LaMg2AsS5 (P-1) by r²SCAN+rVV10 → theoretical density 3.76 g/cm3
Nb4V3Mn11 (P-3m1) by DFT (r2SCAN) → theoretical density 7.46 g/cm3, density of states at the Fermi level 0.86 per eV per atom
Bi2ZnTiO6 (Cm) by r²SCAN+D4 → theoretical density 7.63 g/cm3, formation energy ΔEcp relative to the most competing phases 38 meV atom⁻¹
LiZn3Sb5 (P-43m) by r²SCAN+D4 → theoretical density 5.49 g/cm3, formation energy ΔEcp relative to the most competing phases 148 meV atom⁻¹, density of states at the Fermi level 0.16 per eV per atom
Bi2CoSnO6 (P21) by r²SCAN+U+rVV10 → theoretical density 8.90 g/cm3, formation energy ΔEcp relative to the most competing phases 43 meV atom⁻¹
Y2MnBBi (C2) by r²SCAN+rVV10 → theoretical density 7.00 g/cm3, formation energy ΔEcp relative to the most competing phases 68 meV atom⁻¹, atomization energy per atom 4.83 eV/atom, density of states at the Fermi level 0.41 per eV per atom
FeNb2O7 (P-1) by r²SCAN+U+rVV10 → theoretical density 4.09 g/cm3, formation energy ΔEcp relative to the most competing phases 94 meV atom⁻¹
Cu3GaO3 (P1) by DFT (r2SCAN) → theoretical density 6.66 g/cm3, formation energy ΔEcp relative to the most competing phases 37 meV atom⁻¹, atomization energy per atom 4.34 eV/atom, density of states at the Fermi level 0.07 per eV per atom